Simulation summary

wurtzite aluminum nitride, H-Hf pair (Hᵢ–Hf_Al), charge -1, spin 1/2, about C1 symmetry, nucleus: H with 2 Al at 1.80 to 1.81 Å and 1 Hf at 1.86 Å, part of the defect, 1.86 Å from the atom with the most spin by DFT-HSE06 → eigenvalue of A(¹H) closest to zero 2.63 MHz, median-magnitude eigenvalue of A(¹H) -4.98 MHz, largest-magnitude eigenvalue of A(¹H) -6.49 MHz
cubic yttria, H-vacancy pair (Hᵢ–V_Y), charge -1, spin 1/2, on the Y site with 6 O at a mean 2.28 Å, about C1 symmetry, nucleus: H with 1 O at 0.97 Å, part of the defect, 3.84 Å from the atom with the most spin by DFT-HSE06 (remark: this charge is never the stable one) → eigenvalue of A(¹H) closest to zero -1.23 MHz, median-magnitude eigenvalue of A(¹H) -1.43 MHz, largest-magnitude eigenvalue of A(¹H) 2.68 MHz
hexagonal boron nitride, H-N pair (Hᵢ–N_B), at the measured lattice, charge -2, spin 1/2, about C1 symmetry, nucleus: H with 1 N at 1.05 Å, part of the defect, 2.74 Å from the atom with the most spin by DFT-HSE06 → eigenvalue of A(¹H) closest to zero -9.00 MHz, median-magnitude eigenvalue of A(¹H) -10.3 MHz, largest-magnitude eigenvalue of A(¹H) 13.4 MHz